Computed values

PBEsol run on FeCo4Ni3B4 [Amm2], Mn substituting for Co (next to 4 B, 2 Co and 9 Ni), 1 in 12 (remark: doubtful) finished: average DOS within approximately ±0.4 eV of the Fermi level = 0.910 states/eV per atom, spin polarization near the Fermi level = -23.47 %, total magnetic moment per cell = 14.96 μ_B, largest single-site spin moment (m_max) = 2.224 μ_B
HSE06 run on tetragonal SrMg2Zn2 [I4/mmm, tetragonal], neutral zinc vacancy (VZn), 25-atom cell finished: average DOS within approximately ±0.4 eV of the Fermi level = 0.520 states/eV per atom
HISS run on rhombohedral SrLa2Ni9 [R-3m, rhombohedral], neutral strontium-on-lanthanum antisite defect (SrLa), 36-atom cell finished: average DOS within approximately ±0.4 eV of the Fermi level = 0.276 states/eV per atom, spin polarization near the Fermi level = 20.18 %, largest single-site spin moment (m_max) = 0.708 μ_B
PBEsol run on B8 AlP, aluminum-site ruthenium (RuAl), 1 in 18 finished: average DOS within approximately ±0.4 eV of the Fermi level = 0.221 states/eV per atom
r²SCAN+rVV10 run on Ni5GaAs [P4/mmm], Si substituting for As, 1 in 4 finished: average DOS within approximately ±0.4 eV of the Fermi level = 0.592 states/eV per atom
PBEsol run on rhombohedral V4Cr [R-3m, rhombohedral] finished: average DOS within approximately ±0.4 eV of the Fermi level = 1.317 states/eV per atom
HSE06 run on monoclinic MgCu9In2 [C2/m, monoclinic], neutral carbon interstitial defect (C_{i}), 36-atom cell finished: average DOS within approximately ±0.4 eV of the Fermi level = 0.264 states/eV per atom
BEEF-vdW run on tetragonal CaCu2P2 [I4/mmm, tetragonal], phosphorus-site arsenic (AsP), 1 in 18 finished: average DOS within approximately ±0.4 eV of the Fermi level = 0.272 states/eV per atom
TM run on tetragonal Ba2Nb5O9 [P4/mmm, tetragonal] finished: average DOS within approximately ±0.4 eV of the Fermi level = 0.195 states/eV per atom
HSE06 run on orthorhombic Ca2Pt3PdSi4 [C222, orthorhombic], silicon-site germanium (GeSi) (site 2 of 3), 1 in 12 finished: average DOS within approximately ±0.4 eV of the Fermi level = 0.354 states/eV per atom
PBEsol run on Ni6InSn [P-6m2], neutral C interstitial, 24-atom cell finished: average DOS within approximately ±0.4 eV of the Fermi level = 0.717 states/eV per atom
r2SCAN run on tetragonal Y4PtIn3 [P4/mmm, tetragonal], platinum-site gold (AuPt), 1 in 4 finished: average DOS within approximately ±0.4 eV of the Fermi level = 0.550 states/eV per atom
PBEsol run on RuNi3Al4 [Cmmm], Ir substituting for Ru, 1 in 4 finished: average DOS within approximately ±0.4 eV of the Fermi level = 0.457 states/eV per atom
LDA run on hexagonal ZrTe2 [P6_3mc, hexagonal], tellurium-site arsenic (AsTe) (site 2 of 2), 1 in 16 (remark: doubtful: the average over energy may be far from the value at the Fermi level itself, and can even change the other way) finished: average DOS within approximately ±0.4 eV of the Fermi level = 0.313 states/eV per atom
PBEsol run on La2Zn4GaAl3 [P-4m2], neutral Al vacancy (5-fold site), 30-atom cell finished: average DOS within approximately ±0.4 eV of the Fermi level = 0.423 states/eV per atom
WC run on rhombohedral Ni2AuSn4 [R-3m, rhombohedral], nickel-site silver (AgNi), 1 in 8 finished: average DOS within approximately ±0.4 eV of the Fermi level = 0.395 states/eV per atom
r2SCAN run on orthorhombic TiRh2Al8 [Immm, orthorhombic], rhodium-site silver (AgRh), 1 in 6 finished: average DOS within approximately ±0.4 eV of the Fermi level = 0.271 states/eV per atom
N12 run on Ca3Ga5 [P21/m], Ge substituting for Ga (site 1 of 3), 1 in 20 finished: average DOS within approximately ±0.4 eV of the Fermi level = 0.380 states/eV per atom
TPSS run on tetragonal CaRuRhC2 [I-4m2, tetragonal] finished: average DOS within approximately ±0.4 eV of the Fermi level = 0.355 states/eV per atom
HSEsol+SOC run on NbWS3Se, selenium-site bismuth (BiSe) in a sheet, 1 in 6 finished: average DOS within approximately ±0.4 eV of the Fermi level = 0.270 states/eV per atom
optB88-vdW run on tetragonal SrFe2P4 [I4/mmm, tetragonal] finished: average DOS within approximately ±0.4 eV of the Fermi level = 0.564 states/eV per atom
r²SCAN+rVV10 run on rhombohedral Fe4CoGe2 [R-3m, rhombohedral], neutral cobalt-on-iron antisite defect (CoFe) (next to 3 Co, 7 Fe and 4 Ge), 28-atom cell finished: average DOS within approximately ±0.4 eV of the Fermi level = 0.558 states/eV per atom, spin polarization near the Fermi level = -35.17 %, total magnetic moment per cell = 43.65 μ_B, largest single-site spin moment (m_max) = 2.814 μ_B
SOGGA run on tetragonal Nb2MoSi2 [P4/mbm, tetragonal] finished: average DOS within approximately ±0.4 eV of the Fermi level = 0.626 states/eV per atom
EV93 run on Mn3FeP2 [Pm] (remark: doubtful) finished: average DOS within approximately ±0.4 eV of the Fermi level = 0.721 states/eV per atom, largest single-site spin moment (m_max) = 3.136 μ_B